We ran r2SCAN+rVV10 on the etch step (*O)3HfF + HF(g) → (*O)2HfF2···*OH (HF adding across the Hf-O back bond; Hf in place of the reacting Si atom) on α-cristobalite SiO2(101) slab terminated by 4.9 single Si–OH groups per nm² of surface (simulation cell of 1.63 nm²) (remark: charges from the smooth valence density) and found that its Bader charge of the reacting Hf atom at the transition state is 2.67 e, its Bader charge of the reacting O atom at the transition state is -1.47 e, its Bader charge of the reacting F atom at the transition state is -0.76 e and its Bader charge of the reacting H atom at the transition state is 0.73 e.
We ran harmonic transition-state theory on optB88-vdW//rev-vdW-DF2 on the reaction MoI3* → MoI2* + I* on Mo(321) (remark: the same calculation in rev-vdW-DF2 missed its lab check on barriers) and found that its log10 k_b (s⁻¹ per site, unit coverages) at 300 °C is 10.5.
We ran r2SCAN ΔSCF on r2SCAN+rVV10 geometries on an I atom (in I3Ti; bonded to Ti) of reacted TiI4 (split into I3Ti (on Si) and I (on Si)) on p(2×2) asymmetric-dimer reconstruction of clean Si(100) (adsorption density 0.85 nm⁻²) (remark: its lab check passed, but had no case like this; other products may be lower; less sure, as electrons probably drifted into a level that the hole pulls down) and found that its I 3d5/2 XPS peak position on a binding-energy scale zeroed at the adsorbate-free surface's vacuum level and calibrated with one measured line is 624.60 eV.
We ran LAK on r2SCAN geometries on an O atom (bonded to 2 In and 1 Ga; 2.66 Å from the defect) at an O vacancy holding two H (charge +2; as one H on metal and a hydroxyl; the missing O was bonded to 2 In and 2 Ga; nearest metals Ga at 2.0 Å, In at 2.2 Å, Ga at 2.2 Å, In at 2.7 Å and Ga at 3.4 Å) in amorphous In-Ga oxide (In:Ga = 3:1) (remark: such values missed their lab check; a learned potential made the glass) and found that its ¹⁷O NMR quadrupolar coupling parameter C_Q is 3.76 MHz.